crystal	system	method	remark	result
In dangling bond (backed by two As and one O) with added OH near the interface of HfO2 on In-terminated InAs(001)	0.2 Å into the InAs from interface 1, the upper cation-terminated (001) face of InAs against HfO2	r2SCAN	one site in one model; the site was built around H, so may be tight; a lower structure may be missing; the passivant also bonds to other atoms; a nearby site is lower; a lower state of another sort isn't counted; not checked against measurements	BE relative to a free OH radical (positive = bound), charge state 0 initial and final 4.02 eV; binding energy (positive if bound) relative to a free OH radical (Fermi level at the VBM of InAs) 3.29 eV; binding energy (positive if bound) relative to a free OH radical (Fermi level at mid-gap of InAs) 3.29 eV; binding energy (positive if bound) relative to a free OH radical (Fermi level at the CBM of InAs) 3.29 eV
the aqueous cleavage of the Si-O bond of Si(CH3)3-OSi(CH3)3 by OH⁻	3 further explicit waters, etchant at 1 mol/L, associative path	ωB97M-V/C-PCM//B3LYP-D4	this method missed its lab check; the change with temperature is unreliable	log₁₀(k_TST/s⁻¹) per bond (80 °C, [etchant] = 1 M) -2.2
bare Si(100), with buckled dimers (p(2×2))	C atom (bonded to 3 H and N; C-N 1.46 Å) of intact adsorbed HfCp(NMe2)3, coverage 0.85 per nm²	r²SCAN ΔSCF on r²SCAN+rVV10 geometries	its lab check passed, but had no case like this; partly dissociated, with a bond stretched by over 18%	C 1s BE (vs. E_vac of the adsorbate-free surface, one-point calibration to experiment) 290.60 eV
a-InGaZnO4 at a low density of 5.24 g/cm³	In atom (with a share of the trapped electrons; neighbours O at 2.09, 2.19, 2.21 and 2.57 Å; nearest metal In at 2.74 Å; 1.56 Å from the defect) at an O vacancy holding one H (charge -1; as H on metal; the missing O was bonded to 2 In and 1 Ga; nearest metals In at 1.6 Å, In at 2.0 Å, In at 2.9 Å, In at 3.5 Å and Ga at 3.5 Å)	r2SCAN	not checked against measurements; a learned potential made the glass; metals trap two of the electrons, and in HSE06 such forms are almost never as stable as charge +1; without the cell's charged background, about 0.2 eV higher per unit of positive charge; with the core hole its sign may differ	In 1s XPS binding energy shift (initial-state approximation) referenced to the mean of all In sites in the defect-free film 0.32 eV; initial-state In 1s core-level shift (CLS) from the same atom's binding energy in the pristine structure -0.02 eV
1T-PtSe2 monolayer, free-standing, with adjacent upper-face and lower-face Se vacancies at minimum separation and one Cr atom	at the transition state for passing through	r²SCAN+rVV10	-	distance of the atom from the monolayer mid-plane 1.45 Å; q_Bader(Cr) 0.98 e; μ_Cr (Hirshfeld) 3.99 μB; N↑ − N↓ 4 μB; distance of closest approach between Cr and Pt atoms 2.44 Å; sheet distortion energy (E_dist) 1.22 eV
Ge(100)-(2×1) with the dangling bond of each dimer atom saturated by H	band of the bend of GeH bonded to three Ge (10 modes per cell) at the reacting site before the step Ge-H* + Hf(NEtMe)4 → Ge-Hf(NEtMe)3* + HNEtMe, 1.3 nm² cell	PBEsol	not checked against measurements; rough, from few k-points	per-cell infrared absorption intensity summed over x and y in the surface plane 5500 km/mol
SiMe3(NMe2) adsorbed on bare α-quartz SiO2(0001), closed by siloxane bridges	coverage 0.70 per nm², intact	r²SCAN+rVV10	-	surface distortion energy 0.01 eV; deformation energy of the adsorbate 0.02 eV; interaction energy of the strained adsorbate and surface in the distortion/interaction analysis -0.55 eV; nonlocal dispersion component of E_ads -0.37 eV
dissociative electron attachment to gas-phase GaCl3(py) yielding Cl⁻ and GaCl2(py)	py: pyridine	r²SCAN-D4//ωB97X-D3(BJ)	not checked against measurements	thermochemical threshold at 0 K 0.85 eV